Calculated properties

MgCu2 in P63/mmc by DFT-r2SCAN => D_calc 5.97 g/cm3, E_hull (compound itself excluded from the hull) -54 meV atom⁻¹, cohesive energy Ec 3.29 eV/atom, DOS at the Fermi level 0.34 per eV per atom [expt.: MgCu2 (Fd-3m): density = 5.76 g/cm³ (single crystal, 298 K)]